Calculated properties

## beta-Sn (I4_1/amd), at 6 GPa
PBE results
density of states within about 0.2 eV of the Fermi energy: 0.442 states/eV per atom
mean magnitude of the group velocity on the Fermi surface: 13.32 10⁵ m/s
ħω_p (directional average): 9.426 eV
intraband plasma energy for polarisation parallel to the basal plane: 9.675 eV
intraband plasma energy for polarisation parallel to the c axis: 8.908 eV
orientation-averaged ρλ product: 8.018 10⁻¹⁶ Ω m²

## NbWMo2 (Fm-3m)
PBE results
density of states within about 0.2 eV of the Fermi energy: 0.489 states/eV per atom
mean magnitude of the group velocity on the Fermi surface: 7.141 10⁵ m/s

## CuAl (P3m1)
PW91 results
density of states within about 0.2 eV of the Fermi energy: 0.290 states/eV per atom
mean magnitude of the group velocity on the Fermi surface: 7.964 10⁵ m/s

## TaMo3 (P4/mmm), on the lattice of WMo3
revPBE results
remark: doubtful
density of states within about 0.2 eV of the Fermi energy: 0.508 states/eV per atom